DFT results

According to GGA-PBEsol, a (110) slab of Zn3CrZr4 (P4/mmm) (6.9 Å thick) has a density of electronic states g(E) within roughly 0.2 eV on either side of the Fermi level of 1.057 states/eV per atom, an electron spin polarization in an energy window around E_F of -6.94 % and a largest single-site spin moment (m_max) of 1.630 Bohr magnetons.

According to r2SCAN+SOC, a neutral C interstitial (C_i) in NbO-type molybdenum mononitride (supercell size: 24 atoms) has a density of electronic states g(E) within roughly 0.4 eV on either side of the Fermi level of 0.331 states/eV per atom.

At the r²SCAN level, Bi2SnLa (P4/mmm) shows a lattice parameter a of 5.045 angstrom and a c-axis length of 4.759 angstrom.

At the r²SCAN level, Si substituting for Pt in L12 Fe3Pt (Pm-3m) (1 in 8) shows a ΔE_sub of 0.3 eV.

At the GGA-PBEsol level, Sn substituting for Bi in Sr4BiP2 (I-42d) (12.5% Sn) shows a density of electronic states g(E) within roughly 0.4 eV on either side of the Fermi level of 0.693 states/eV per atom.

At the GGA-PBEsol level, a neutral Zn-on-La antisite (Zn_La) in ZnLa2Ge (Fm-3m) (supercell size: 32 atoms) (remark: doubtful: the average over energy may be far from the value at the Fermi level itself, and can even change the other way) shows a density of electronic states g(E) within roughly 0.4 eV on either side of the Fermi level of 0.709 states/eV per atom.

According to DFT-LDA, a (001) slab of potassium dichloroiodate (C2/c) (4.3 Å thick) (remark: doubtful: it includes the strain energy of another functional's geometry) has a surface formation energy of 0.1 J m⁻².

According to r²SCAN, the neutral P vacancy (V_P) (9-fold site) in Ni4Sc3P4 (C2/m) (supercell size: 33 atoms) has a density of electronic states g(E) within roughly 0.4 eV on either side of the Fermi level of 0.427 states/eV per atom.